Calculated properties

Crystal	Symmetry	Theory	Result
Y<sub>3</sub>CoBi	P2<sub>1</sub>/m, No. 11	r2SCAN+rVV10	number of electrons in occupied 6p states per Bi atom 3.8; E<sub>F</sub>-referenced center of mass of the occupied Bi 6p partial DOS -3.08 eV
Hf<sub>10</sub>Sn<sub>7</sub>	P-31m, No. 162	r²SCAN	number of electrons in occupied 5d states per Hf atom 3.1; E<sub>F</sub>-referenced center of mass of the occupied Hf 5d partial DOS -1.86 eV; number of electrons in occupied 5s states per Sn atom 1.3; E<sub>F</sub>-referenced center of mass of the occupied Sn 5s partial DOS -8.06 eV; number of electrons in occupied 5p states per Sn atom 3.0; E<sub>F</sub>-referenced center of mass of the occupied Sn 5p partial DOS -2.96 eV
La<sub>4</sub>Ge<sub>2</sub>Te	I-42d, No. 122	r²SCAN	number of electrons in occupied 4p states per Ge atom 3.0; E<sub>F</sub>-referenced center of mass of the occupied Ge 4p partial DOS -1.64 eV; number of electrons in occupied 5s states per Te atom 1.6; E<sub>F</sub>-referenced center of mass of the occupied Te 5s partial DOS -12.08 eV; number of electrons in occupied 5p states per Te atom 4.3; E<sub>F</sub>-referenced center of mass of the occupied Te 5p partial DOS -3.98 eV
La2NiRh3As4	P-4m2	r²SCAN	number of electrons in occupied 5d states per La atom 2.2; E<sub>F</sub>-referenced center of mass of the occupied La 5d partial DOS -2.75 eV; number of electrons in occupied 4f states per La atom 0.2; E<sub>F</sub>-referenced center of mass of the occupied La 4f partial DOS -1.88 eV; number of electrons in occupied 3d states per Ni atom 8.9; E<sub>F</sub>-referenced center of mass of the occupied Ni 3d partial DOS -1.66 eV
CaSi<sub>2</sub>B<sub>2</sub>O<sub>8</sub>	P-1, No. 2	r²SCAN	number of electrons in occupied 3p states per Si atom 0.9; occupied Si 3p band center relative to the valence band maximum -5.79 eV; number of electrons in occupied 2p states per B atom 1.1; occupied B 2p band center relative to the valence band maximum -5.75 eV; number of electrons in occupied 2p states per O atom 5.0; occupied O 2p band center relative to the valence band maximum -3.44 eV
Ag<sub>2</sub>FeSbO<sub>6</sub>	P2<sub>1</sub>/c, No. 14	r2SCAN+U	number of electrons in occupied 4d states per Ag atom 9.5; occupied Ag 4d band center relative to the valence band maximum -2.72 eV; number of electrons in occupied 3d states per Fe atom 5.6; occupied Fe 3d band center relative to the valence band maximum -6.23 eV; number of electrons in occupied 5s states per Sb atom 0.7; occupied Sb 5s band center relative to the valence band maximum -8.58 eV
Ca3Pt	Pnma	r²SCAN	number of electrons in occupied 5d states per Pt atom 9.5; E<sub>F</sub>-referenced center of mass of the occupied Pt 5d partial DOS -3.06 eV
Pd6PtSi	R-3	r²SCAN	number of electrons in occupied 4d states per Pd atom 9.3; E<sub>F</sub>-referenced center of mass of the occupied Pd 4d partial DOS -2.77 eV; number of electrons in occupied 5d states per Pt atom 9.1; E<sub>F</sub>-referenced center of mass of the occupied Pt 5d partial DOS -2.52 eV; number of electrons in occupied 3p states per Si atom 2.4; E<sub>F</sub>-referenced center of mass of the occupied Si 3p partial DOS -4.77 eV
Mn3Al	Pmmm	r²SCAN	number of electrons in occupied 3d states per Mn atom 5.7; E<sub>F</sub>-referenced center of mass of the occupied Mn 3d partial DOS -2.80 eV; number of electrons in occupied 3p states per Al atom 2.7; E<sub>F</sub>-referenced center of mass of the occupied Al 3p partial DOS -3.52 eV
Ag3Ga5	Imm2	r²SCAN	number of electrons in occupied 4d states per Ag atom 9.8; E<sub>F</sub>-referenced center of mass of the occupied Ag 4d partial DOS -5.30 eV; number of electrons in occupied 4s states per Ga atom 1.3; E<sub>F</sub>-referenced center of mass of the occupied Ga 4s partial DOS -5.86 eV; number of electrons in occupied 4p states per Ga atom 2.1; E<sub>F</sub>-referenced center of mass of the occupied Ga 4p partial DOS -4.03 eV
Ca4Au	Fdd2	r²SCAN	number of electrons in occupied 5d states per Au atom 9.9; E<sub>F</sub>-referenced center of mass of the occupied Au 5d partial DOS -5.17 eV
CeZnAsO	P4/nmm, No. 129	r²SCAN	number of electrons in occupied 4s states per As atom 1.7; E<sub>F</sub>-referenced center of mass of the occupied As 4s partial DOS -11.70 eV; number of electrons in occupied 4p states per As atom 4.4; E<sub>F</sub>-referenced center of mass of the occupied As 4p partial DOS -3.52 eV; number of electrons in occupied 2p states per O atom 4.7; E<sub>F</sub>-referenced center of mass of the occupied O 2p partial DOS -4.92 eV
RhPt<sub>9</sub>Sn<sub>2</sub>	P4/mmm, No. 123	r²SCAN	number of electrons in occupied 4d states per Rh atom 8.1; E<sub>F</sub>-referenced center of mass of the occupied Rh 4d partial DOS -2.78 eV; number of electrons in occupied 5d states per Pt atom 9.0; E<sub>F</sub>-referenced center of mass of the occupied Pt 5d partial DOS -3.46 eV; number of electrons in occupied 5s states per Sn atom 1.4; E<sub>F</sub>-referenced center of mass of the occupied Sn 5s partial DOS -8.44 eV
MgGa<sub>12</sub>Al<sub>6</sub>	R-3, No. 148	r²SCAN	number of electrons in occupied 4s states per Ga atom 1.2; E<sub>F</sub>-referenced center of mass of the occupied Ga 4s partial DOS -5.49 eV; number of electrons in occupied 4p states per Ga atom 2.0; E<sub>F</sub>-referenced center of mass of the occupied Ga 4p partial DOS -4.39 eV; number of electrons in occupied 3p states per Al atom 1.8; E<sub>F</sub>-referenced center of mass of the occupied Al 3p partial DOS -4.91 eV
AgCuNiF<sub>6</sub>	P-1, No. 2	r2SCAN+U	number of electrons in occupied 2p states per F atom 5.7; occupied F 2p band center relative to the valence band maximum -3.66 eV
Ca6Pd5Sn	Immm	r²SCAN	number of electrons in occupied 4d states per Pd atom 9.7; E<sub>F</sub>-referenced center of mass of the occupied Pd 4d partial DOS -2.59 eV; number of electrons in occupied 5s states per Sn atom 1.7; E<sub>F</sub>-referenced center of mass of the occupied Sn 5s partial DOS -7.16 eV; number of electrons in occupied 5p states per Sn atom 3.7; E<sub>F</sub>-referenced center of mass of the occupied Sn 5p partial DOS -1.83 eV